Within r²SCAN+U, C-type CrP3O9 in Cc is found to have a rate of change of the band gap with pressure of 35.3 meV/GPa, a computed dE_g/d ln V of -2.20 eV, a computed logarithmic volume derivative of the minimum direct bandgap of -2.20 eV, a d(log moment)/d(log volume) of 0.01 and an inverse volume compressibility of 62.2 GPa. VCrFeGe (vanadium chromium iron germanide) in F-43m, #216 was studied in r2SCAN, where its formation energy equals -0.05 eV per atom. ScZr2Ti2 in P4/mbm was studied in r2SCAN, where its CIE L* equals 82, its a* equals 1, its CIELAB b* (+ yellow, − blue) equals 1 and its C* (CIELAB color) equals 1. Within r2SCAN, Nb3Ir2In3 in P-62m is found to have a CIE L* of 78, an a* of -2, a CIELAB b* (+ yellow, − blue) of 2 and a C* (CIELAB color) of 3.